SrSn2Te3 (Pmc2_1), Bi-for-Sn substitution (BiSn) (6-fold site), 1 in 8 by PBEsol (remark: doubtful: the moment doesn't fit the electron count, so bands are partly filled on this k-mesh) => calculated largest spacing between adjacent energy levels near the Fermi level 0.262 eV, calculated energy gap between occupied and unoccupied states 0.000 eV
scandium vanadate (Cmcm) by WC (remark: doubtful) => reciprocal of the direction-averaged inverse hole effective mass 2.263 m_0
Sr4PSe2 (Cmcm), Te-for-P substitution (TeP), 1 in 6 by r2SCAN+SOC => electronic density of states near the Fermi level (within about 0.4 eV) 0.422 states/eV per atom
CdHgSeTe (P3m1), neutral Hg-on-Te antisite (next to 1 Cd and 3 Hg), 32-atom cell, from the pure elements by MACE-MPA-0 (machine-learned potential) => defect formation energy 1.5 eV
Ti2Si3Nb2C7 (Cm), Ta-for-Nb substitution (TaNb) (site 2 of 2), 1 in 6 by PBEsol => electronic density of states near the Fermi level (within about 0.4 eV) 0.295 states/eV per atom
Sn2InSbSe5 (Cmc2_1) by HSE06 => calculated bandgap energy 1.2 eV
Ag5Cu4 (Fmm2) by LDA (remark: doubtful: it includes the strain energy of another functional's geometry) => E_f 0.1 eV/atom
6H-barium ruthenate (P6_3/mmc), S-for-O substitution (SO) (site 2 of 2), 1 in 18 by SevenNet-0 (machine-learned potential) => substitution energy E_sub 2.3 eV
BaMgAuGa2 (Imm2), (010) surface, 11.4 Å film by PBEsol => surface energy per unit area 0.9 J/m²
Sc2O2ClBr, sheet by HSEsol => calculated largest spacing between adjacent energy levels near the Fermi level 4.750 eV, calculated energy gap between occupied and unoccupied states 4.750 eV
CsCl-type PdCu by MS-PBEl => electronic density of states near the Fermi level (within about 0.4 eV) 1.113 states/eV per atom
(010) Zr2Ti3Ge4 surface (P2_1/c), 10.3 Å film by HISS (remark: doubtful: it includes the strain energy of another functional's geometry) => surface energy per unit area 2.3 J/m²
Hf6PdAs2 (P31m), Zr substituting for Hf (4-fold site), 1 in 18 by r2SCAN+SOC => electronic density of states near the Fermi level (within about 0.4 eV) 0.568 states/eV per atom
(001) Ca2AgGaN surface (P2_1/m), 14.7 Å film by HSE06 => electron work function 2.5 eV
(010) In2GaP2Sb surface (Imm2), 18.8 Å film by r2SCAN => electron affinity 3.8 eV
AuCu5Sn3Bi3 (P3m1) by OFR2 => electronic density of states near the Fermi level (within about 0.4 eV) 0.399 states/eV per atom
(111) sodium surface (Im-3m), 9.6 Å film by WC => electron work function 2.5 eV [experiment: Na (bcc, Im-3m): work function 2.75 eV]
(100) Hf4ZrC2N3 surface (C2/m), 9.3 Å film by HSE06 => electron work function 3.8 eV
Fe2Co3 (R-3m) by PBEsol (remark: not the ground state) => unit-cell edge length a 2.453 Å, cell length c 30.32 Å, theoretical density 9.095 g/cm3, average nearest-neighbor distance ⟨d_NN⟩ 2.451 Å, minimum nearest-neighbour distance 2.450 Å
NaH3ZnO3 (P42bc), (100) surface, 10.7 Å film by r2SCAN => surface energy per unit area 0.6 J/m²
Hf4Zn5GaAl6 (Cm), far pair by optB88-vdW (remark: doubtful: the average over energy may be far from the value at the Fermi level itself, and can even change the other way) => electronic density of states near the Fermi level (within about 0.4 eV) 0.272 states/eV per atom
SrIr4Ga2Ge4 (I-42m), (001) surface, 4.5 Å film by r2SCAN+SOC => electronic density of states near the Fermi level (within about 0.2 eV) 0.723 states/eV per atom
Nb2CP MAX phase by PBEsol => electronic density of states near the Fermi level (within about 0.4 eV) 0.330 states/eV per atom
TaSn2 (Fddd) by LDA (remark: doubtful: it includes the strain energy of another functional's geometry) => E_f -0.1 eV/atom
(11-20) NiGeO3 surface (R-3), 7.4 Å film by HSE03 => magnetization M 0.4 μB per atom
KCrS2O8 (P-3), vanadium-for-S substitution, 1 in 6 by WC => total spin moment m_s of the cell 8 μB, maximum spin magnetic moment on a single atom 2.425 μB
ordered GaP0.75Sb0.25 (I-42m) by r2SCAN => unit-cell edge length a 5.622 Å, cell length c 11.21 Å
Sr10Si10O (C2/m), Ca substituting for Sr (14-fold site), 1 in 20 by r2SCAN+D3(BJ)+SOC => electronic density of states near the Fermi level (within about 0.4 eV) 0.283 states/eV per atom
Ba2SrPd9 (C2/m), neutral Pd vacancy defect (VPd) (site 1 of 3), 36-atom cell, from the pure elements by rev-vdW-DF2 (remark: doubtful: it includes the strain energy of another functional's geometry) => defect formation energy 1.2 eV
(100) ZrTiPd surface (I4mm), 7.9 Å film by r2SCAN => average nearest-neighbor distance ⟨d_NN⟩ 2.697 Å, slab thickness d between the centres of the outermost atoms 6.306 Å, minimum nearest-neighbour distance 2.537 Å
magnesium orthosilicate (Fd-3m), Zr-for-Mg substitution (ZrMg), 1 in 8 by PET-OMat-S+D3(BJ) (machine-learned potential) => substitution energy E_sub 2.9 eV
Cr2Co5Ni (I4/mmm) by r2SCAN (remark: doubtful) => volume 11 Å3/atom